Calculated properties

transition-state theory on rev-vdW-DF2//r2SCAN+rVV10 run on otherwise H-covered Si(001)-2×1, strained by −1.5% in its plane, reaction Cl* + H* → HCl(g) (recombinative desorption) at the two atoms of one dimer (Si-Cl and Si-H), 2.29 nm² cell (remark: r2SCAN+rVV10 missed its lab check on barriers; the products lie above the transition state; the saddle may be that of another motion) finished: log₁₀ of the first-order rate constant for barrier crossing at 400 °C, in s⁻¹ = -4.4, log₁₀ of the first-order rate constant for barrier crossing at 600 °C, in s⁻¹ = 0.0, log₁₀ of the first-order rate constant for barrier crossing at 800 °C, in s⁻¹ = 2.8, log₁₀ of the first-order rate constant for barrier crossing at 1000 °C, in s⁻¹ = 4.7
transition-state theory on ωB97M-V//r2SCAN+rVV10 with a CCSD(T) cluster correction run on OH-terminated α-cristobalite SiO2(101), 4.9 single SiOH/nm², reaction O-H* + SiHCl3 → O-SiHCl2* + HCl (first ligand exchange), 1.63 nm² cell (remark: r2SCAN+rVV10 missed its lab check on barriers) finished: lg(k/s⁻¹), adsorbed state → TS, at 300 °C = 4.0, lg(k/s⁻¹), adsorbed state → TS, at 400 °C = 5.1
transition-state theory on RPBE//r2SCAN+rVV10 run on otherwise clean Si(001)-2×1 with one Ge atom in the nearest top site of the same kind that isn't bonded to the site, reaction SiH2* → SiH* + H* (decomposition of an adsorbed fragment; the group's H moves to a surface Si atom that is bonded to its site) bridging neighbouring atoms of two dimers in one row (Si and Si), 2.36 nm² cell (remark: r2SCAN+rVV10 missed its lab check on barriers; the reference surface relaxed to a lower form) finished: log₁₀ of the first-order rate constant for barrier crossing at 400 °C, in s⁻¹ = 7.7, log₁₀ of the first-order rate constant for barrier crossing at 600 °C, in s⁻¹ = 8.9, log₁₀ of the first-order rate constant for barrier crossing at 800 °C, in s⁻¹ = 9.7, log₁₀ of the first-order rate constant for barrier crossing at 1000 °C, in s⁻¹ = 10.3
transition-state theory on HSE06-D3(BJ)//r2SCAN+rVV10 run on F-terminated α-Al2O3(0001) (10.2 F/nm²), ligand transfer F* + Al(CH3)3 → CH3* + AlF(CH3)2, which hands CH3 to a top Al atom (originally bonded to 2 O and 2 F), 1.37 nm² cell (remark: r2SCAN+rVV10 missed its lab check on barriers; a higher saddle may lie on the way; the products lie above the transition state; the saddle may be that of another motion; the starting site has a lower form) finished: log10 of the rate coefficient in s⁻¹ for crossing the activation barrier from the adsorbed state, 150 °C = 10.6, log10 of the rate coefficient in s⁻¹ for crossing the activation barrier from the adsorbed state, 250 °C = 11.0, log10 of the rate coefficient in s⁻¹ for crossing the activation barrier from the adsorbed state, 350 °C = 11.3